Computed values

Within r²SCAN, La6Zn2O6Te2Se3 in #44 is found to have a calculated band gap of 1.88 eV. LiBa2AlO4 in #36 was studied in r²SCAN, where its net magnetization equals 0.00 μ_B/atom. pyrochlore yttrium dititanate was studied in r²SCAN+U, where its crystallographic density Dx equals 4.97 g/cm³ and its ΔE vs. competing phases equals -20 meV atom⁻¹. Experimentally, it has a density of 5030 kg/m³. Within r²SCAN, PrCoB4 in #139 is found to have an incompressibility of 190 GPa. Within HSE, SrB12O19 in #31 is found to have a calculated lowest direct bandgap of 9.32 eV. A H interstitial in Pt3PbSn5 in #44 was studied in GGA-PBEsol, where its interstitial hydrogen binding energy equals -0.69 eV, its change in cell volume induced by one extra hydrogen atom equals 8.8 Å³ and its change in total cell magnetisation on addition of one hydrogen atom equals 0.00 μB. Within r²SCAN, a neutral N vacancy in Be9C3N2 in Immm is found to have a change in net magnetic moment per vacancy of 1 μB. Within r²SCAN+U, a neutral O vacancy in Mg5Ni3Ta4O18 in P3 is found to have a change in net magnetic moment per vacancy of 0.00 μB. Within r²SCAN, the (31-1) surface plane of Cu2GaS3 in #9 (remark: on the second side of (31−1), with the saddle 0.39 eV below the gas) is found to have a r2SCAN E_act for surface dissociation of H2O (gas-phase initial state) of 0.00 eV. The (105) surface of CaNb2Ir2 in I4/mmm was studied in r²SCAN, where its surface energy γ equals 1.79 J m⁻². Y5Ru2O12 in #12 was studied in r²SCAN, where its ΔHf equals -3.01 eV per atom. Within HSE06+D3, Cs2MgGeTe2Se2 in #9 is found to have a ΔHf of -0.99 eV per atom. TbNiSiH2 in #194 was studied in r²SCAN, where its crystallographic density Dx equals 7.36 g/cm³, its ΔE vs. competing phases equals 56 meV atom⁻¹ and its DOS at the Fermi level equals 0.26 per eV per atom. La32NTe23 in I-4 was studied in r²SCAN+rVV10, where its atomic volume equals 31.1 Å3/atom. Within r²SCAN, the (100) surface plane of zirconium dialuminide in #65 is found to have a work function Φ of 4.13 eV. BaAl2Si4S12 in #124 was studied in r²SCAN+rVV10, where its net magnetization equals 0.00 μ_B/atom.